Formula; System; Functional; Remark; Quadrupole coupling C_Q of ¹⁷O [MHz]
melt-quenched amorphous InGaZnO4 (quench rate 3 K/ps); O atom (bonded to 3 In and 1 Ga at 1.84 to 2.19 Å), defect-free, quenched sample 3; LAK on r²SCAN geometries; "such values missed their lab check; a learned potential made the glass"; 1.83